- Nb₂MnSe₄ (C2/m, no. 12), ferromagnetic: AM05 total magnetic moment per atom 0.6 μ_B/atom
- U₂RuGa₈ (P4/mmm, no. 123): GGA-PBEsol (remark: not the ground state; doubtful) total magnetic moment per atom 0.3 μ_B/atom
- Ca₂MnO₄ (I4/mmm, no. 139): LDA (remark: not the ground state) total magnetic moment per atom 0.4 μ_B/atom
- MnFePtCo (Imm2, no. 44): optB88-vdW total magnetic moment per atom 0.0 μ_B/atom
- NpCuPO (P4/nmm, no. 129): r²SCAN total magnetic moment per atom 0.8 μ_B/atom
- ZnCuSn₂O₆ (R3, no. 146): r²SCAN total magnetic moment per atom 0.1 μ_B/atom
- Fe₅Si (P6̄2m, no. 189): PBEsol+SOC total magnetic moment per atom 0.7 μ_B/atom
- BaCo3O4 (Cmmm): r²SCAN total magnetic moment per atom 0.6 μ_B/atom